DFT results

1. strontium tellurate (P2/c), (0 0 1) slab, slab thickness = 10.6 Å: TPSS (remark: doubtful: it includes the strain energy of another functional's geometry) surface energy σ 0.58 J m-2
2. hafnium niobium carbide (HfNb5C4) (C2/m), (1 0 0) slab, slab thickness = 6.6 Å: r2SCAN meta-GGA workfunction 4.09 eV
3. Ca3SiN3 (R-3): PET-OMAD-S (machine-learned potential) ΔHf -1.22 eV/atom
4. Al7P4As3 (C2), Sn substituting for P (site 2 of 2), 1 in 8: DFT (PBEsol) (remark: doubtful: it relaxed to a cell whose proportions differ from the given one's by over 8%) substitution energy E_sub 2.70 eV
5. intermetallic Hf6Ir5Rh (P-1), point defect Ir_Hf[0] (site 1 of 3), 24 atoms/cell: AM05 density of states within about 0.4 eV of the Fermi energy 0.521 states/eV per atom
6. intermetallic TaVPt6 (P4/mmm), neutral vanadium antisite on the Ta site, 32 atoms/cell: r2SCAN meta-GGA density of states within about 0.4 eV of the Fermi energy 0.590 states/eV per atom, spin polarisation near the Fermi level 57.31 %, largest single-site spin moment (m_max) 1.998 μB
7. K3CrH6 (Fm-3m): MACE-MPA-0 (machine-learned potential) (remark: without LO-TO splitting) highest Γ-point phonon frequency 1618 cm⁻¹
8. strontium manganese rhenium silicide (Sr4MnRe3Si4) (I-42m): N12 (remark: not the ground state) V/N 22.6 Å³ per atom
9. Sr2CaGa2Ge2 (Immm), neutral Ca vacancy, 35-atom cell: HSE06 hybrid DFT density of states within about 0.4 eV of the Fermi energy 0.204 states/eV per atom
10. MoNiB2 (Pnma): r²SCAN-L (remark: doubtful: it includes the strain energy of another functional's geometry) ΔHf -0.35 eV/atom
11. silver mercury aluminum selenide (AgHg2AlSe4) (I-42m): r2SCAN meta-GGA calculated widest gap in the density of states around EF 0.428 eV, calculated electronic gap between occupied and empty levels 0.428 eV
12. Sn4PSe3 (I4/mmm), (1 0 0) slab, slab thickness = 5.8 Å: DFT-LDA (remark: doubtful) density of states within about 0.2 eV of the Fermi energy 0.433 states/eV per atom
13. barium molybdenum fluoride (BaMo2F8) (Immm), (0 1 0) slab, slab thickness = 4.2 Å: r2SCAN meta-GGA (remark: not the ground state) magnetization M 0.55 Bohr magnetons per atom
14. intermetallic Ni2PdCd4 (I4/mmm): SOGGA (remark: doubtful: the cell and its end members may not have kept one structure) mixing energy relative to Pd3Cd4 and Ni3Cd4 in the Immm structure 4.393 meV/atom
15. intermetallic Nb2W4Mo3 (P-3m1), (10-10) slab, slab thickness = 7.8 Å: DFT (PBEsol) density of states within about 0.2 eV of the Fermi energy 0.851 states/eV per atom
16. intermetallic Co4NiAl3 (R3m), (11-20) slab, slab thickness = 5.2 Å: DFT (PBEsol) workfunction 4.37 eV
17. mercury zinc selenide (HgZnSe2) (P-4m2): DFT-LDA calculated electronic gap between occupied and empty levels 0.000 eV
18. C49 titanium disilicide (Cmcm), point defect Pt_Si (12-fold site), substituted fraction x = 1/20: r2SCAN meta-GGA density of states within about 0.4 eV of the Fermi energy 0.342 states/eV per atom
19. Zr2MoO6 (C2/m): vdW-DF-C09 magnetization M 0.22 Bohr magnetons per atom
20. titanium (P6/mmm): DFT (PBEsol) density of states within about 0.4 eV of the Fermi energy 1.147 states/eV per atom
21. Mg3Cd5Te8 (Pm): HSE06 hybrid DFT calculated widest gap in the density of states around EF 2.019 eV, calculated electronic gap between occupied and empty levels 2.019 eV
22. intermetallic Ir2CoZn, slab model of the (100) surface, about 9 Å thick, with manganese in place of the outermost cobalt: r2SCAN meta-GGA density of states within about 0.2 eV of the Fermi energy 0.779 states/eV per atom, spin polarisation near the Fermi level -3.71 %, largest single-site spin moment (m_max) 4.111 μB
23. gallium selenide (Ga2Se5) (I4/m), point defect Sn_Ga, substituted fraction x = 1/8: OFR2 (remark: doubtful: the moment doesn't fit the electron count, so bands are partly filled on this k-mesh) net magnetic moment of the simulation cell (spin only) 0.851 μB, largest single-site spin moment (m_max) 0.141 μB
24. magnesium tin oxide (MgSnO2) (Ama2), (1 0 0) slab, slab thickness = 14.5 Å: HISS electron affinity 1.98 eV
25. B8N3P4As (Pmm2), Ge substituting for B (site 1 of 6), 1 in 32: DFT (PBEsol) calculated electronic gap between occupied and empty levels 0.000 eV
26. uranium rhodium germanide (URh2Ge2) (Cmme): DFT (PBEsol) (remark: not the ground state) lattice parameter a 5.835 angstrom, b lattice parameter 5.840 angstrom, lattice constant c 10.01 angstrom
27. NiSn4 (P4/nbm), (100) surface, 6.3 Å film: r2SCAN meta-GGA workfunction 4.49 eV
28. HgGeS (P3m1), (11-20) slab, slab thickness = 10.7 Å: MS1 calculated lowest direct bandgap 1.349 eV
29. Zr3Co4Ge2Si2 (Immm): HISS density of states within about 0.4 eV of the Fermi energy 0.321 states/eV per atom
30. intermetallic Sr2CaPd4In3 (C222): DFT (PBEsol) density of states within about 0.4 eV of the Fermi energy 0.553 states/eV per atom
31. intermetallic LaSc3Al8 (Cm), point defect Hf_Sc (next to 12 Al, 3 La and 1 Sc), substituted fraction x = 1/9: HISS density of states within about 0.4 eV of the Fermi energy 0.399 states/eV per atom
32. SrCuO6I (P312), (11-20) slab, slab thickness = 10.3 Å: HSE06 hybrid DFT largest single-site spin moment (m_max) 0.800 μB